First-principles data

Q: What does r2SCAN ΔSCF give for the complex formed by an Al substitutional and a Sb substitutional in diamond-cubic germanium (space group No. 227) (at the measured lattice, charge 0, atom: Sb with 3 Ge at 2.61 Å and 1 Al at 2.63 Å, part of the defect) (remark: such values missed their lab check, which had only other elements; one k-point can split like atoms by about 0.3 eV)?
A: The Sb 3d BE shift referenced to the antimony-on-germanium defect with charge +1 is -0.47 eV, the Sb 3d initial-state CLS vs. Sb_Ge (q = +1) is -0.51 eV and the final-state component of the Sb 3d CLS (vs. Sb_Ge with q = +1) is 0.04 eV.